When C₁₄H₁₆N₂OS (P2₁) is calculated with r2SCAN+rVV10, the O-site V_zz is 20.1 ×10²¹ V/m², the quadrupole asymmetry parameter for oxygen is 0.89, the O quadrupolar coupling constant C_Q (absolute value) is 12.4 MHz, the highest pure quadrupole resonance frequency of oxygen is 3.35 MHz, the S-site V_zz is 15.1 ×10²¹ V/m² and the quadrupole asymmetry parameter for sulfur is 0.41.
When CaFeIn₄ (Pmma) is calculated with r2SCAN, the Ca-site V_zz is 1.43 ×10²¹ V/m², the quadrupole asymmetry parameter for calcium is 0.59, the Ca quadrupolar coupling constant C_Q (absolute value) is 1.41 MHz, the highest pure quadrupole resonance frequency of calcium is 0.290 MHz, the Fe-site V_zz is -3.21 ×10²¹ V/m² and the quadrupole asymmetry parameter for iron is 0.04.